Within r²SCAN on r²SCAN+rVV10 geometries, intact adsorbed octafluorocyclobutane on clean amorphous InGaZnO₄ surface (coverage 0.86 per nm²) (remark: one small patch, and a learned potential made the glass) is found to have an adsorbate-induced VL shift vs. the surface before adsorption of -0.20 eV.
Within r²SCAN on r²SCAN+rVV10 geometries, intact adsorbed SiMe2(OMe)2 on silanol-terminated SiO₂ (α-cristobalite, (101) face) with 4.9 single ≡Si–OH sites per nm² (coverage 0.61 per nm²) is found to have an adsorbate-induced VL shift vs. the surface before adsorption of -0.62 eV.
Intact adsorbed BCl3 on amorphous HfO₂ surface at a coverage of 6.7 F atoms per nm² (coverage 0.84 per nm²) was studied in r²SCAN on r²SCAN+rVV10 geometries (remark: one small patch, and a learned potential made the glass; the surface is metastable, as it has a lower form), where its adsorbate-induced VL shift vs. the surface before adsorption equals 0.44 eV.
Within r²SCAN on r²SCAN+rVV10 geometries, the adsorbed product of the step O-H* + Sb(OEt)3 → O-Sb(OEt)2* + EtOH on hydroxylated α-Al₂O₃(0001) surface with 15.3 bridging OH groups per nm² (coverage 0.73 per nm²) (remark: the product may have lower forms) is found to have an adsorbate-induced VL shift vs. the surface before adsorption of 0.21 eV.